| Compound | Symmetry | Case | Method | Remark | Substitution energy [eV] |
|---|---|---|---|---|---|
| Pd6Sb3Y2 | P31m | point defect In_Sb, site fraction 1/9 | DFT-r2SCAN | - | 0.5 |
| AlNOZn | Pca2_1 | point defect C_N, site fraction 1/8 | r²SCAN+D3(BJ) | doubtful: it includes the strain energy of another functional's geometry | 4.7 |
| HfTa4VC4 | P2/m | B substituting for C (next to 2 Hf, 3 Ta and 1 V), 1 in 16 | DFT-HSE06 | - | 0.6 |
| Ir2CuZn5 | I4/mmm | Ru substituting for Ir, 1 in 8 | DFT-r2SCAN | - | 0.3 |
| AlPSZn | R3m | point defect Ga_Zn, site fraction 1/16 | DFT-PBEsol | doubtful | 1.4 |
| Ba3NSn | Pm-3m | point defect Ge_Sn, site fraction 1/8 | DFT-r2SCAN | - | 0.7 |
| Hf2InN | P63/mmc | Nb substituting for Hf, 1 in 16 | DFT-HSE06 | doubtful | 0.8 |
| In3Ga2P4As | I-4m2 | Sn substituting for In (next to 2 As and 2 P), 1 in 9 | DFT-PBEsol | doubtful: it relaxed to a cell whose proportions differ from the given one's by over 8% | 1.1 |
| Co2Fe | P-3m1 | point defect Ru_Fe, site fraction 1/12 | DFT-r2SCAN | - | 0.8 |
| CoFeGe2Sc | I-4m2 | point defect Ni_Fe, site fraction 1/5 | DFT-PBEsol | - | -0.5 |
| AlRhRuTi | F-43m | point defect Zn_Al, site fraction 1/8 | optB88-vdW | doubtful: it includes the strain energy of another functional's geometry | 1.4 |
| Pd2PtZn3Zr3 | P31m | point defect In_Pd, site fraction 1/6 | PET-MAD-S 1.6 (machine-learned potential) | - | 1.3 |